Calculated properties

ordered CuGa0.75Al0.25Se2 in P1
functional: r2SCAN meta-GGA
largest Pockels coefficient: 3.48 pm/V
largest n3r: 90.3 pm/V
largest n3r over the permittivity along the field: 8.22 pm/V

Er3GaS6 in Cmc21
functional: r2SCAN meta-GGA
largest Pockels coefficient: 2.54 pm/V
largest n3r: 38.7 pm/V
largest n3r over the permittivity along the field: 3.06 pm/V

Ag2MgGeS4 in I-4
functional: r2SCAN meta-GGA
largest Pockels coefficient: 2.92 pm/V
largest n3r: 39.9 pm/V
largest n3r over the permittivity along the field: 4.89 pm/V

LiHSeO3 in P212121
functional: r2SCAN meta-GGA
largest Pockels coefficient: 0.64 pm/V
largest n3r: 2.73 pm/V
largest n3r over the permittivity along the field: 0.47 pm/V

InGeSbO6 in P42nm
functional: r2SCAN meta-GGA
largest Pockels coefficient: 0.22 pm/V
largest n3r: 2.04 pm/V
largest n3r over the permittivity along the field: 0.20 pm/V

ordered Ga0.25Al0.75N in Cm
functional: r2SCAN meta-GGA
largest Pockels coefficient: 1.80 pm/V
largest n3r: 17.7 pm/V
largest n3r over the permittivity along the field: 1.89 pm/V

CaMg2SbAs in P3m1
functional: r2SCAN and r2SCAN+rVV10
largest Pockels coefficient: 1.28 pm/V
largest n3r: 32.6 pm/V
largest n3r over the permittivity along the field: 2.07 pm/V

Sc3AsO7 in C2221
functional: r2SCAN meta-GGA
largest Pockels coefficient: 1.47 pm/V
largest n3r: 13.9 pm/V
largest n3r over the permittivity along the field: 0.61 pm/V

W3Se2S4 in P-6m2
functional: r2SCAN and r2SCAN+rVV10
largest Pockels coefficient: 0.34 pm/V
largest n3r: 16.4 pm/V
largest n3r over the permittivity along the field: 1.26 pm/V

Sr2GaAlS5 in Cmc21
functional: r2SCAN meta-GGA
largest Pockels coefficient: 1.38 pm/V
largest n3r: 16.9 pm/V
largest n3r over the permittivity along the field: 1.26 pm/V

ScGa3N4 in Cm
functional: r2SCAN meta-GGA
largest Pockels coefficient: 1.70 pm/V
largest n3r: 23.6 pm/V
largest n3r over the permittivity along the field: 2.18 pm/V

Zr6O11 (zirconium oxide) in Pmm2
functional: r2SCAN meta-GGA
largest Pockels coefficient: 11.9 pm/V
largest n3r: 184 pm/V
largest n3r over the permittivity along the field: 2.78 pm/V

LaNiBi intermetallic in F-43m
functional: r2SCAN meta-GGA
largest Pockels coefficient: 3.65 pm/V
largest n3r: 344 pm/V
largest n3r over the permittivity along the field: 14.3 pm/V
refractive index: 4.552

AgZn3GaS5 in P1
functional: r2SCAN meta-GGA
largest Pockels coefficient: 2.52 pm/V
largest n3r: 35.0 pm/V
largest n3r over the permittivity along the field: 3.95 pm/V

YScO2S in P4mm
functional: r2SCAN meta-GGA
largest Pockels coefficient: 5.33 pm/V
largest n3r: 51.0 pm/V
largest n3r over the permittivity along the field: 5.28 pm/V

ordered Na0.25Li0.75NH2 in I-4
functional: r2SCAN meta-GGA
largest Pockels coefficient: 0.78 pm/V
largest n3r: 3.07 pm/V
largest n3r over the permittivity along the field: 0.54 pm/V

YSnF7 (yttrium tin fluoride) in P2_1
functional: r2SCAN meta-GGA
largest Pockels coefficient: 0.77 pm/V
largest n3r: 2.45 pm/V
largest n3r over the permittivity along the field: 0.38 pm/V

DyAl3(BO3)4 in R32
functional: r2SCAN meta-GGA
largest Pockels coefficient: 1.40 pm/V
largest n3r: 7.92 pm/V
largest n3r over the permittivity along the field: 0.82 pm/V

barium fluorapatite (Ba5(PO4)3F)
functional: r2SCAN meta-GGA
largest Pockels coefficient: 0.00 pm/V
largest n3r: 0.00 pm/V
largest n3r over the permittivity along the field: 0.00 pm/V

PtF4 in Fdd2
functional: r2SCAN meta-GGA
largest Pockels coefficient: 4.20 pm/V
largest n3r: 29.1 pm/V
largest n3r over the permittivity along the field: 8.17 pm/V

BaAu2GeSeS3 in P1
functional: r2SCAN and r2SCAN+rVV10
largest Pockels coefficient: 6.58 pm/V
largest n3r: 101 pm/V
largest n3r over the permittivity along the field: 7.86 pm/V

half-Heusler YNiSb
functional: r2SCAN meta-GGA
largest Pockels coefficient: 2.44 pm/V
largest n3r: 166 pm/V
largest n3r over the permittivity along the field: 8.45 pm/V
refractive index: 4.084

Al2O3 (aluminum oxide) in Pna2_1
functional: r2SCAN meta-GGA
largest Pockels coefficient: 0.33 pm/V
largest n3r: 1.71 pm/V
largest n3r over the permittivity along the field: 0.15 pm/V

Ba2MoO5 (barium molybdenum oxide) in Pna2_1
functional: r2SCAN meta-GGA
largest Pockels coefficient: 7.80 pm/V
largest n3r: 72.5 pm/V
largest n3r over the permittivity along the field: 2.45 pm/V

K6InTe4Cl in P6_3mc
functional: r2SCAN and r2SCAN+rVV10
largest Pockels coefficient: 5.38 pm/V
largest n3r: 42.9 pm/V
largest n3r over the permittivity along the field: 5.28 pm/V

IrNb3(PO4)6 in R3
functional: r2SCAN meta-GGA
largest Pockels coefficient: 10.4 pm/V
largest n3r: 76.3 pm/V
largest n3r over the permittivity along the field: 6.98 pm/V

CdSe in R3m
functional: r2SCAN and r2SCAN+rVV10
largest Pockels coefficient: 4.20 pm/V
largest n3r: 68.7 pm/V
largest n3r over the permittivity along the field: 6.94 pm/V

ZnBeTe2 in Pna21
functional: r2SCAN and r2SCAN+rVV10
largest Pockels coefficient: 2.24 pm/V
largest n3r: 45.5 pm/V
largest n3r over the permittivity along the field: 4.79 pm/V

CsC4O3SF9 in P21
functional: r2SCAN and r2SCAN+rVV10
largest Pockels coefficient: 0.39 pm/V
largest n3r: 1.17 pm/V
largest n3r over the permittivity along the field: 0.39 pm/V

Cs3B6H12Se4Br in P6_3mc
functional: r2SCAN meta-GGA
largest Pockels coefficient: 0.80 pm/V
largest n3r: 4.32 pm/V
largest n3r over the permittivity along the field: 0.81 pm/V

LaY3V4O16 (lanthanum yttrium vanadium oxide) in C222
functional: r2SCAN meta-GGA
largest Pockels coefficient: 0.29 pm/V
largest n3r: 2.07 pm/V
largest n3r over the permittivity along the field: 0.18 pm/V

ordered Sr0.5Ca0.5Te0.5Se0.5 in R3m
functional: r2SCAN and r2SCAN+rVV10
largest Pockels coefficient: 0.41 pm/V
largest n3r: 4.98 pm/V
largest n3r over the permittivity along the field: 0.46 pm/V